- HoPSe₄ (P1̄, No. 2): r2SCAN+rVV10 shifted to the HSE06 gap principal refractive index at 589 nm (axis inclined 21° to c) 2.63, n(589 nm) at 16° from the b axis 2.77, refractive index n for 589 nm light polarised nearly normal to the b–c plane 2.90
- Na2DyYS4 (P2/m): r2SCAN shifted to the HSE06 gap n(589 nm, E ⊥ ab) 2.22, refractive index for 589 nm light polarised parallel to the a-axis 2.36, refractive index n along [010] at λ = 589 nm 2.36
- Ag₅InF₈ (C2/m, No. 12): r2SCAN shifted to the HSE06 gap refractive index n along [010] at λ = 589 nm 1.73, refractive index n for 589 nm light polarised nearly normal to the b–c plane 1.76, principal refractive index at 589 nm (axis inclined 5° to c) 1.77
- CsBiFeCl₆ (C2, No. 5): r2SCAN+U+rVV10 shifted to the HSE06 gap principal refractive index at 589 nm (axis inclined 6° to c) 1.81, refractive index n along [010] at λ = 589 nm 1.85, refractive index n for 589 nm light polarised nearly normal to the b–c plane 1.85